Simulation summary

homogeneous gas reaction in which WOCl4 and GeH4 swap ligands to yield WH(O)Cl3 and GeH3Cl / transition-state theory with Eckart tunneling on PW6B95-D3(BJ)//ωB97X-D3(BJ) (remark: not checked against measurements; part of the path wasn't followed, so the barrier may be higher) / decadic logarithm of the reaction rate constant in cm³ per molecule per second at 100 °C in the high-pressure limit -25.9 / decadic logarithm of the reaction rate constant in cm³ per molecule per second at 200 °C in the high-pressure limit -23.2 / decadic logarithm of the reaction rate constant in cm³ per molecule per second at 300 °C in the high-pressure limit -21.4 / decadic logarithm of the reaction rate constant in cm³ per molecule per second at 400 °C in the high-pressure limit -20.2
AlP (F-43m) with S on 6.25% of the P sites (1.5×10²¹ cm⁻³), periodic array of neutral dopants, at the undoped r2SCAN lattice, no spin-orbit coupling / HSE06 on r2SCAN geometries (remark: not checked against measurements) / electron Fermi energy (E_F − E_c) from the unperturbed host band structure at the same carrier concentration 0.534 eV / Fermi-level density of states N(E_F) for the same number of electrons in rigid host bands 5.2e+21 per eV per cm³
the reaction Ir(cod)(Cp)* → Ir(cod)* + (Cp)* on Ir(111) precovered with 1.2 (Cp) per nm², 1.61 nm² cell, cod: 1,5-cyclooctadiene / harmonic transition-state theory on RPBE//rev-vdW-DF2 (remark: DFT didn't follow the whole path; may be too fast, as any rise to the separated fragments isn't counted; the reactant is unbound in this method, so this means little) / lg(k_fwd/s⁻¹) at 200 °C -1.8 / lg(k_fwd/s⁻¹) at 300 °C 0.7 / lg(k_fwd/s⁻¹) at 400 °C 2.5
reaction ScCp3* → ScCp2* + (Cp)* on Al/Sc-terminated Al3Sc(111) precovered with 6.9 H per nm², 2.03 nm² cell / optB88-vdW//rev-vdW-DF2 (remark: the same calculation in rev-vdW-DF2 missed its lab check on clean surfaces' barriers; the surface itself rearranges; the search may have missed a lower arrangement of the layer; any barrier to entering the layer is left out; only an estimate, as no saddle converged) / transition-state energy relative to the gas-phase reactant -0.92 eV
β-gallium(III) oxide, pair made of substitutional Fe on the Ga site and substitutional N on the O site, charge +1, spin 5/2, on the Ga site with 6 O at a mean 2.00 Å and the O site with 3 Ga at a mean 1.87 Å, about Cs symmetry, nucleus: Ga with 6 O at 1.93 to 2.07 Å, 3.07 Å from the atom with the most spin, mean of 2 alike / HSE06 / C_Q(⁶⁹Ga) 10.3 MHz / electric field gradient asymmetry parameter 0.25 / net spin within the atom's Voronoi cell 0.003 electrons / atomic s spin population ρ_s (PAW sphere) 0.001 electrons / N_p↑ − N_p↓ in the atom's PAW sphere 0.001 electrons / N_d↑ − N_d↓ in the atom's PAW sphere 0.001 electrons
α-cristobalite SiO2(101) with a single-silanol density of 4.9 nm⁻², band of the O-H stretch of weakly hydrogen-bonded OH bonded to Si (one mode per cell) at the reacting site after the step O-HfCl3* + MeNH2 → O-HfCl2(NHMe)* + HCl (earlier: HfCl4 binds at O-H and loses Cl as HCl), 1.6 nm² cell / PBEsol (remark: such values missed their lab check in r2SCAN+rVV10; another conformer than in r2SCAN+rVV10; the product may have lower forms) / harmonic frequency ω 3698 cm⁻¹
amorphous InGaZnO4 quenched at 270 K/ps, Ga atom (bonded to 5 O; 3.80 Å from the defect) at an O vacancy with one H 4.0 Å away (charge +1; as H on metal; the missing O was bonded to 1 In and 2 Zn; the metals nearest to the vacant site are Zn at 1.8 Å, In at 2.2 Å, Zn at 2.3 Å, In at 2.8 Å and Ga at 3.1 Å) / r2SCAN (remark: such values missed their lab check; a learned potential made the glass; includes a lasting rearrangement of the glass) / C_Q(⁷¹Ga) 13.7 MHz / quadrupolar asymmetry parameter η_Q 0.74
amorphous In-Zn oxide (In:Zn = 1:3), Zn atom (neighbours O at 1.94, 1.96 and 2.10 Å; H at 1.57 Å; nearest metal Zn at 2.82 Å; 1.57 Å from the defect) at an O vacancy with one H 4.1 Å away (charge -1; as H on metal; the missing O was bonded to 1 In and 3 Zn; the metals nearest to the vacant site are In at 1.4 Å, Zn at 1.8 Å, Zn at 2.1 Å, Zn at 2.7 Å and Zn at 3.3 Å) / r2SCAN (remark: such values missed their lab check; a learned potential made the glass; it may ionize in a larger cell; metals trap two of the electrons, and in HSE06 such forms are almost never as stable as charge +1; the sign means little, as η is near 1) / nuclear quadrupole coupling constant C_Q of ⁶⁷Zn 26.1 MHz / quadrupolar asymmetry parameter η_Q 1
Ir_i in a-Si:H ([H] = 10 at.%), charge -1, Fermi level at mid-gap, mean over cells' lowest sites / PBEsol on r2SCAN geometries (remark: not checked against measurements; a learned potential made the glass; the glass settled further in some cells) / solution energy relative to bulk Ir -1.09 eV / E_sol vs. isolated Ir atom -9.46 eV
P substituting for Al at the coincidence interface of RuAl(110) with O-terminated α-quartz SiO2(0001), most stable site, one solute atom per 1.26 nm², matched at 10:6 surface cells, rotated by 0°, SiO2 strained by 1.1% and -1% / r2SCAN (remark: an idealized interface, with no sites tried inside the SiO2; the partner has distorted; may not be fully relaxed; the host has moments that may be an artifact; the interface was relaxed in a higher electronic state) / nearest Ru neighbor distance of the P solute 2.30 angstrom / nearest Al neighbor distance of the P solute 2.79 angstrom / net Bader charge of the P solute -0.28 e / Voronoi volume of the P solute 12.6 Å3
Ru(10-10) at a terrace loading of 1.1 Cl/nm², etch step *RuO3 + *Cl → RuO3Cl(g) (the Ru is an adatom, and takes Cl from the terrace), 0.92 nm² cell / RPBE//r2SCAN+rVV10 (remark: not checked against measurements; its electronic state is in doubt; r2SCAN+rVV10's magnetism here may be an artefact; the open-shell product is less sure; the saddle may be that of another motion) / largest cumulative energy rise from any state to a later one on the reaction and desorption pathway 5.87 eV
PZO [Pbam, orthorhombic], substitutional Sc on the Zr site, with the pure elements as reservoirs / HSE06 (remark: a hybrid suits this metal reservoir poorly; not checked against measurements) / defect formation energy with E_F halfway between the VBM and CBM 0.65 eV / q minimizing the formation energy E_f(q) at E_F = E_g/2 above the VBM -1 e / E_form at the VBM (q = -1) 2.62 eV
cubic gallium phosphide, substitutional Sn on the P site, in its lowest form at each charge / HSE06 (remark: not checked against measurements) / (0/−1) defect level above the top of the valence band 0.54 eV / pressure derivative of the (0/-1) level position above the valence-band maximum -2 meV/GPa / pressure dependence of the (0/-1) level depth below E_C, d(E_C − E_T)/dP -18 meV/GPa
Si(100)-(2×1), with one Br on each dimer atom, etch step (*Si)2(*SiBr)SiBr + Cl2(g) → (*Si)2SiBrCl + *SiBrCl (Cl2 breaking the Si-Si dimer bond), 1.18 nm² cell / HSE06-D3(BJ)//r2SCAN+rVV10 with a ωB97M-V cluster correction (remark: not checked against measurements) / E_ads of the reactant (negative if bound) -0.17 eV / energy of reaction (infinitely separated reactants to product) -1.05 eV
a Ga dangling bond (backed by three As) near the interface of Al2O3 on In0.5Ga0.5As(110), 1.2 Å into the In0.5Ga0.5As from interface 1, the upper (110) face of In0.5Ga0.5As against Al2O3, total charge 0, reaction: Ga• + H2 → Ga-H + H / RPBE (remark: one path at one site in one model; the released atom ends up bonded, not free; not checked against measurements) / energy of the initial state with respect to the neutral dangling bond plus free H2 0.51 eV
platinum dialuminide [Fm-3m, cubic], substitutional Au on the Al site / optB86b-vdW on r2SCAN geometries (remark: not checked against measurements) / solution energy of Au relative to bulk Au and bulk Al 1.32 eV
gas-phase protolysis Mo((CH3)3CN)2(N(CH3)2)2 + HCOOH → Mo((CH3)3CN)2(N(CH3)2)(HCOO) + HN(CH3)2 / ωB97X-D3(BJ) / Mo-O distance (new bond, first product) 2.04 angstrom / MBO of the newly formed Mo–O bond in product 1 0.77 / Hirshfeld charge q(Mo) in the first product 0.79 e / H-N distance (new bond, second product) 1.01 angstrom / second-product Mayer bond order for the newly created H–N bond 0.98
gas-phase oxidative addition Mo(EtCp)2 + H2O → MoH(EtCp)2(OH) / r2SCAN-D4//ωB97X-D3(BJ) (remark: the same calculation in ωB97M-V missed its lab check on activation energies) / activation enthalpy ΔH‡ at 298 K for the singlet pathway from isolated reactants 30.6 kJ mol⁻¹
4H-silicon carbide, pair made of substitutional O on the C site and substitutional Ti on the Si site, 4H polytype, charge 0, on the C site with 4 Si at 1.88 to 1.90 Å and the Si site with 4 C at 1.88 to 1.89 Å, atom: O with 2 Si at 1.69 Å and 1 Ti at 2.10 Å, part of the defect / r2SCAN (remark: the ground state's spin is unsure) / O Bader charge q (ground state) -1.65 e
gaseous IrCl3, 10 Pa in 100 Pa of N2 / unimolecular rate theory on r2SCAN-D4//PBE0-D3(BJ) (remark: the same calculation in ωB97M-V missed its lab check on main-group rates; the vapour is mostly oligomers, which may decompose faster; faster routes may be missing; spin-orbit coupling is treated only roughly) / log10 of the upper-bound overall rate of one-step unimolecular decomposition through the monomer in s⁻¹ at 100 °C -32.4 / log10 of the upper-bound overall rate of one-step unimolecular decomposition through the monomer in s⁻¹ at 200 °C -21.5 / log10 of the upper-bound overall rate of one-step unimolecular decomposition through the monomer in s⁻¹ at 300 °C -14.4 / log10 of the upper-bound overall rate of one-step unimolecular decomposition through the monomer in s⁻¹ at 400 °C -9.6 / temperature at which an upper bound on the total one-step unimolecular decomposition rate by way of monomers reaches 0.01 s⁻¹ 720 °C
gas-phase protolysis Cu(P(CH3)3)Cp + HI → Cu(P(CH3)3)I + CpH / ωB97X-D3(BJ) / R_Cu–C (reacting bond in reactant 1) 2.22 angstrom / Mayer bond order of the first reactant's reacting copper–carbon bond 1.34 / Hirshfeld partial charge on the Cu atom of the first reactant 0.28 e / r(H-I) for the reacting bond of reactant 2 1.61 angstrom / Mayer bond order of the second reactant's reacting hydrogen–iodine bond 0.99
baddeleyite-type hafnia, pair made of substitutional S on the O site and substitutional Sn on the Hf site, charge -1, spin 1/2, on the O site with 3 Hf at a mean 2.08 Å, about C1 symmetry, nucleus: S with 1 Sn at 2.38 Å, 3 Hf at 2.39 to 3.06 Å and 1 O at 2.69 Å, part of the defect, 2.38 Å from the atom with the most spin / DD-PBE0 on HSE06 geometries (remark: this charge is never the stable one) / ³³S nuclear quadrupole coupling constant -8.31 MHz / net spin within the atom's Voronoi cell 0.151 electrons
reaction of Al(C2H5)2I with HI to form Al(C2H5)I2 and C2H6 in the gas phase / PBE0-D3(BJ)//ωB97X-D3(BJ) / ΔH of reaction at 298 K -155.5 kJ mol⁻¹
w-aluminum nitride, pair made of interstitial N and interstitial N, charge +1, spin 1/2, about C1 symmetry, nucleus: N with 2 N at 1.34 to 1.39 Å and 1 Al at 1.78 Å, part of the defect, 1.34 Å from the atom with the most spin / r2SCAN on HSE06 geometries (remark: in a test radical the isotropic part was over 25% off the all-electron value) / isotropic part of the nitrogen-14 hyperfine tensor 26.1 MHz / nitrogen-14 anisotropic hyperfine parameter (A∥ − a)/2 19.5 MHz
rutile tin dioxide [P42/mnm, tetragonal], substitutional Tc on the Sn site, net spin 2 μB at charge +1 and 3 μB at charge 0 / DD-r2SCAN / ΔQ (+1/0) 1.34 amu^½ Å / maximum atomic displacement between charge states +1 and 0 0.10 angstrom
gas-phase dissociation Zr(NMe2)3(SMe) → Zr(NMe2)2(SMe) + NMe2 / PBE0-D3(BJ)//ωB97X-D3(BJ) (remark: not checked against measurements) / BDE(0 K) 3.72 eV
heterobilayer of ZrSSe over SnS2, stacked AbC BaC, with atomic planes Se, Zr, S from the bottom up in the upper layer, sites lettered from the bottom, anions in capitals, strained to a common lattice / r2SCAN+rVV10 (remark: not checked against measurements) / valence band edge E_v at the zone centre relative to the vacuum above the top surface -6.143 eV / layer-projected weight of the valence band maximum (VBM) on layer 1 from the bottom 0.00 % / layer-projected weight of the valence band maximum (VBM) on layer 2 from the bottom 100 % / CB edge position (M point) vs. top vacuum level -5.246 eV / fraction of the CBM state localized on layer 1 from the bottom 94 % / fraction of the CBM state localized on layer 2 from the bottom 6 %
bare Cu(100), ordered monolayer of the carboxylic acid C13H10O2 (R-COOH → RCOO* + ½ H2, R = biphenyl-4-yl), 3.94 molecules per nm², 2 per cell / rev-vdW-DF2 (remark: this kind of calculation missed its lab check; such changes were mostly too negative) / change in work function after coating (Δφ) -1.42 eV
SrTiO3 in the amorphous state, reaction Ti-O + HF → Ti-F + H-O of one molecule with one Ti-O bond, lowest found in a search over such bonds / r2SCAN+rVV10 (remark: this method missed its lab check on reaction energies; a learned potential made the glass; the search is unsure in glasses with a metal; the attacked bond doesn't fully break) / overall reaction energy from the free gas molecule and guest-free glass to the product (negative if downhill) -2.25 eV
elementary step cyclo[CCHCH2CHCCHCH2CH]* + O* -> cyclo[CCCH2CHCCHCH2CH]* + OH* on the Pt(111) surface / rev-vdW-DF2 (remark: this method missed its lab check) / barrier height from the separately adsorbed reactants 1.49 eV
a-InGaZnO (In:Ga:Zn = 2:1:2), O atom (bonded to 2 Ga and 1 Zn; 3.21 Å from the defect) at an O vacancy holding one H (charge -1; as H on metal; the missing O was bonded to 1 In, 1 Ga and 1 Zn; nearest metals Ga at 1.5 Å, Zn at 1.9 Å, In at 2.0 Å, Zn at 3.4 Å and Zn at 3.7 Å) / HSE06 on r2SCAN geometries (remark: such values missed their lab check; a learned potential made the glass; it may ionize in a larger cell; metals trap two of the electrons, and in HSE06 such forms are almost never as stable as charge +1; the sign means little, as η is near 1) / oxygen-17 quadrupolar coupling C_Q -4.36 MHz
clean silicon (001) 2×1 surface under an equibiaxial in-plane strain of +3.0%, reaction S (adatom) + Si (top layer) → S (top layer) + Si (adatom) (incorporation of an adatom), 2.51 nm² cell / r2SCAN+rVV10 (remark: a bare dimer is flat rather than buckled in some state; on this stretched face a flat dimer may be lower) / average bond length between the S adatom and the host atoms 2.17 angstrom / mean bond length ⟨d(S–host)⟩ for S in the first surface layer 2.36 angstrom